Simulation summary

Formula, Case, Theory, Activation energy (Ea) relative to the adsorbed reactant state [eV]
elementary step BH₃(ad) → BH₂(ad) + H(ad) on acac-modified Rh(111) (ligand density 1.3 nm⁻²), "1.57 nm² cell, acac: acetylacetonate", RPBE//rev-vdW-DF2, 0.04